Calculated properties

gaseous SbH2(OtBu), name: (tert-butoxo)dihydridoantimony by ωB97M-V//ωB97X-D3(BJ) (remark: not checked against measurements; the ion is at best metastable) => adiabatic ionization energy (AIE) 8.63 eV
cubic ordered In0.25Al0.75As (P-43m), Ta_In center, ordered phase of the alloy by DFT (r2SCAN) => nearest-neighbour Ta–As distance, charge state +2 2.50 Å, magnitude of the Ta displacement from its lattice site for defect charge +2 0.01 Å, nearest-neighbour Ta–As distance, charge state +1 2.53 Å, magnitude of the Ta displacement from its lattice site for defect charge +1 0.01 Å, nearest-neighbour Ta–As distance, charge state 0 2.56 Å, magnitude of the Ta displacement from its lattice site for defect charge 0 0.00 Å
monoclinic HfO2, Ti_Hf-Ba_Hf associate, charge -1, spin 1/2, about C1 symmetry, nucleus: O with 1 O at 2.04 Å and 3 Hf at 2.11 to 2.23 Å, with the most spin by r2SCAN on HSE06 geometries (remark: this charge is never the stable one; in a test radical the isotropic part was over 25% off the all-electron value) => ¹⁷O Fermi contact term -104 MHz, anisotropic part b of the ¹⁷O hyperfine interaction (A∥ = a_iso + 2b) -92.8 MHz
substitutional Hf at the Si site 1.9 Å below the Co/Si-terminated CoSi2(110) surface by r2SCAN+rVV10 on rescaled rev-vdW-DF2 geometries (remark: the same calculation in rev-vdW-DF2 missed its lab check on pure metals) => substitution energy E_sub (Hf on the Si site, elemental solid reference states) 0.32 eV, seg. energy (ref. like site at depth 3.8 Å, negative favors this site) -0.18 eV
hydroxylated rutile SnO2(110), with 4.7 terminal OH and 4.7 bridging OH per nm², reaction O-H* + O-Sn(OH)3* → (O)2Sn(OH)2* + H2O (condensation; following O-H* + SnCl4 → O-SnCl3* + HCl and then O-SnCl3* + H2O → O-SnCl2(OH)* + HCl and then O-SnCl2(OH)* + H2O → O-SnCl(OH)2* + HCl and then O-SnCl(OH)2* + H2O → O-Sn(OH)3* + HCl; the grafted Sn is bonded to one O and one OH of the surface), 1.29 nm² cell by RPBE//r2SCAN+rVV10 (remark: not checked against measurements; sensitive to the slab's thickness) => barrier height 0.00 eV, max(E_j − E_i) over all states i and later states j of the reaction path, including the desorbed state 0.58 eV
Mo (Im-3m), C-O pair (interstitial C and interstitial O), 108-site supercell, 2.64 Å apart, sharing 2 host neighbours, C beside 6 Mo, O beside 4 Mo by PBEsol on rescaled r2SCAN geometries (remark: not checked against measurements; the interaction reaches far, so further shells and periodic images may matter) => E_b (positive if bound) 0.376 eV
non-crystalline ZnSnO3, reaction Zn-O + H2O → Zn-OH + H-O of one molecule with one Zn-O bond, site: one bond selected for low TS energy, length: 2.01 Å, attacked Zn neighbours: 4 O, leaving O neighbours: 2 Sn + 1 Zn, angles to the bond at O: 98°, 132° by transition-state theory on r2SCAN+rVV10 (remark: not checked against measurements; a learned potential made the glass; other bonds change too; no tunnelling or back reaction) => base-10 logarithm of the ZPE-inclusive rate prefactor in s⁻¹ at 25 °C 12.8, base-10 logarithm of the ZPE-inclusive rate prefactor in s⁻¹ at 400 °C 13.3, base-10 logarithm of the ZPE-inclusive rate prefactor in s⁻¹ at 900 °C 13.5
Ga-Zn-O in the amorphous phase (Ga:Zn at. ratio 2:1), O atom (bonded to 2 Ga and 1 Zn at 1.82 to 1.94 Å) (the lower in coupling of 2 such), quenched structure 3, no defects by DFT (r2SCAN) (remark: such values missed their lab check; a learned potential made the glass) => ¹⁷O quadrupolar coupling constant C_Q 3.87 MHz, asymmetry parameter of the nuclear quadrupole interaction 0.56